First-principles data

With rev-vdW-DF2, we obtain for MoOI4 adsorbed on Mo(321) (remark: some starts fell apart, so it may be short-lived) a zero-point energy change on adsorption of 0.01 eV, a net Bader charge on the adsorbate of -1.92 e, a work function change on adsorption (one adsorbate per 1.11 nm²) of 0.38 eV and a highest harmonic wavenumber of the adsorbate of 490 cm-1.

Calculations on cyclo[CH2CH2CH2CH2CHCH] adsorbed on Ru(0001) with rev-vdW-DF2 yield a zero-point energy change on adsorption of -0.08 eV, a net Bader charge on the adsorbate of -0.17 e, a work function change on adsorption (one adsorbate per 1.02 nm²) of -1.13 eV and a highest harmonic wavenumber of the adsorbate of 2978 cm-1.